Computed values

[transition-state theory on HSE06-D3(BJ)//r2SCAN+rVV10] non-crystalline HfO2 with 6.7 surface OH groups per square nanometer, reaction [C6H4N3]* + HfCp(NMe2)3 → NMe2* + [C6H4N3]Hf(C5H5)(NMe2)2* (HfCp(NMe2)3 = (cyclopentadienyl)tris(dimethylamido)hafnium) at a full inhibitor layer of benzotriazole (bound by benzotriazole + OH* → C6H4N3* + H2O; 4.2 per nm²), surface cell area 1.19 nm², p = 10 Pa (remark: not checked against measurements; a higher saddle may lie on the way; from a constrained structure, not a true saddle; one patch of a glass that a learned potential made; with estimated vibrations): E_a(from adsorbed state, 250 °C) in the Arrhenius rate law = 3.07 eV, log10 of the surface reaction rate constant relative to the adsorbed state, k in s⁻¹, T = 250 °C = -21.5, log10 of the reactive sticking coefficient at 250 °C = -32.5
[transition-state theory on rev-vdW-DF2//r2SCAN+rVV10] TiN(111), with a full layer of O in the places of the next N, and H on one O in three, reaction Mo(PhEt)2 → Mo(PhEt)* + PhEt (Mo(PhEt)2 = bis(ethylbenzene)molybdenum), 1.62 nm² cell, gas at 10 Pa (remark: this method missed its lab check on sticking probabilities; from a constrained structure, not a true saddle; its electronic state is in doubt; with estimated vibrations): base-10 logarithm of the per-site net rate in s⁻¹ at 150 °C, assuming no competing reactions = -23.0, base-10 logarithm of the per-site net rate in s⁻¹ at 250 °C, assuming no competing reactions = -18.9, base-10 logarithm of the per-site net rate in s⁻¹ at 350 °C, assuming no competing reactions = -16.0, base-10 logarithm of the per-site net rate in s⁻¹ at 450 °C, assuming no competing reactions = -13.9
[transition-state theory on HSE06-D3(BJ)//r2SCAN+rVV10] non-crystalline SiO2 with 4.1 surface OH groups per square nanometer, dicarbonyl(methylcyclopentadienyl)(nitrosyl)molybdenum adsorbed on a full inhibitor layer of acetic acid (bound by AcOH + OH* → C2H3O2* + H2O; 3.4 per nm²), 1.45 nm² surface unit cell (remark: not checked against measurements; one patch of a glass that a learned potential made; the slab has a lower form; with estimated vibrations): Arrhenius activation energy of molecular desorption at 250 °C = 0.65 eV, log10 of the molecular desorption rate constant in s⁻¹ at 150 °C = 10.1, log10 of the molecular desorption rate constant in s⁻¹ at 250 °C = 11.6, log10 of the molecular desorption rate constant in s⁻¹ at 350 °C = 12.6
[transition-state theory on optB88-vdW//r2SCAN+rVV10] clean W(110), reaction [C2H3O2]* + WF6 → F* + [C2H3O2]WF5* at a full inhibitor layer of acetic acid (bound by AcOH → C2H3O2* + ½ H2; 7.4 per nm²), surface cell area 1.48 nm², p = 10 Pa (remark: not checked against measurements; a higher saddle may lie on the way; its electronic state is in doubt; the adsorbed precursor is ionized, so this holds only at about one per cell; the product can fall back, so it assumes a further step that takes 1 s; with estimated vibrations): base-10 logarithm of the per-site net rate in s⁻¹ at 250 °C, assuming no competing reactions = -24.0, base-10 logarithm of the per-site net rate in s⁻¹ at 400 °C, assuming no competing reactions = -18.8, base-10 logarithm of the per-site net rate in s⁻¹ at 550 °C, assuming no competing reactions = -15.6